Computed values

crystal & symmetry & case & theory & computed bandgap [eV] \\
\hline
carbon disulfide & Cmce & pressure: 3 GPa & r²SCAN+D3(BJ) & 2.54 \\
LaLuNb$_2$S$_8$ & I-4 & - & HSE06 hybrid DFT & 1.76 \\